First-principles data

With r²SCAN molecular dynamics, we obtain for the recoil ejection of HfF(OH) from the surface of amorphous HfO2 with 6.7 OH per nm², then modified (added HF: 1.7 per nm²) (kick along the outward normal to the group HfF(OH) as a whole, which has 4 Hf-O bonds to the surface and whose Hf lies 2.06 Å below the highest atom, 1.19 nm² cell at 0 K) (remark: not checked against measurements; a learned potential made the glass) an estimated residual outward kinetic energy of HfF(OH)3 after escape, for a recoil energy of 13.55 eV of 3.13 eV and an estimated residual outward kinetic energy of HfF(OH)3 after escape, for a recoil energy of 22.59 eV of 11.06 eV.